Simulation summary

* Ti₆O (space group P-31c, no. 163): r2SCAN elongation of the equilibrium crystal habit 1.02, flatness of the equilibrium crystal shape 1, proportion of the equilibrium particle surface occupied by the dominant facet type 39 %, mean surface energy of the equilibrium morphology 2.179 J/m^2, E_f of a 5 nm nanoparticle -0.625 eV atom⁻¹, equilibrium morphology sphericity 0.95
* barium zinc pyrophosphate (space group P-1, no. 2), (010) surface plane: r2SCAN ionisation energy 7.48 eV
* Hg₈Cd₁₅PdSe₁₆S₈ (space group P1, no. 1): r²SCAN+rVV10 bulk modulus B 55 GPa
* Rb₂US₄ (space group I4/mmm, no. 139), Na in an interstitial position: the study of a defect (r²SCAN+rVV10, against HSE06's band edges, with one trapped carrier's self-interaction removed) defect formation energy for a midgap Fermi level, minimized over the allowed atomic chemical potentials 0.47 eV, interstitial E_f at EF = Eg/2 (elemental chemical potential) -1.73 eV
* LaScPt (space group P4/nmm, no. 129), (100) surface plane: r²SCAN+rVV10 electron work function 2.87 eV
* In5Sn2Bi5 (space group C2/m), (201) surface: RPBE (remark: perhaps lowered by a distortion) specific surface energy 0.19 J/m^2
* Nb₃B₄ (space group Immm, no. 71), (017) surface plane: r2SCAN electron work function 4.06 eV; vs lab value: Nb3B4 (Immm): work function 3.89 eV (298 K)
* Mn₃Zn₁₁ (space group Immm, no. 71): r2SCAN bulk modulus B 88 GPa
* KBaAsO₄ (space group Pnma, no. 62): HSE06 theoretical band gap 6.02 eV
* MgZn₄O₅ (space group P3m1, no. 156), (11-21) surface plane: r²SCAN+rVV10 (remark: may be polar) specific surface energy 1.54 J/m^2
* Zn₂GeTe₄ (space group I-4, no. 82), neutral Te-site vacancy, in the tellurium-rich limit: r²SCAN+rVV10 defect formation energy 1.77 eV
* TbCu₂Al₃ (space group P6/mmm, no. 191): r2SCAN average volume per atom 16.4 Å³/atom
* Nd₂ZnPtO₆ (space group P2₁/c, no. 14): HSE06 mass density 8.73 g/cm3, formation energy ΔEcp relative to the most competing phases -4 meV per atom
* USbSe₄ (space group C2/m, no. 12): r2SCAN average volume per atom 31.0 Å³/atom
* CuGaSnSe₄ (space group I-4, no. 82): HSE06 average volume per atom 25.5 Å³/atom
* Ba7Nb4MoO20 (space group P-3m1): HSE06 formation energy -2.88 eV atom⁻¹
* PbCuAsO₄ (space group P-1, no. 2), (010) surface plane: r²SCAN+rVV10 ionisation energy 5.75 eV
* Pb8Sn7WTe16 (space group Cm): r²SCAN+rVV10 (remark: the magnetic order is undecided) magnetic moment per atom 0.12 μB per atom
* AgNiF₃ (space group Cmcm, no. 63): r2SCAN shear modulus 24 GPa, elastic modulus (E) 67 GPa
* BiInO4 (space group Cmmm): r²SCAN+rVV10 average volume per atom 13.3 Å³/atom
* C₃O₂S₂F₄ (space group P2₁/c, no. 14): r2SCAN ion-clamped dielectric constant (r²SCAN) 2.48
* Na32Mn7O28(CO4) (space group P1): r²SCAN+U (remark: the magnetic order is undecided) largest atomic magnetic moment 2.39 μ_B, volume magnetization μ0M 0.26 T, energetic preference for ferromagnetism over the lowest-lying alternative ordering 0.0 meV per magnetic atom
* SrCoOS (space group P63mc), (11-21) surface: r²SCAN+rVV10 (remark: may be polar) specific surface energy 1.03 J/m^2
* Ba₄AgAuO₆ (space group Cmcm, no. 63): r2SCAN ε(0) 16.5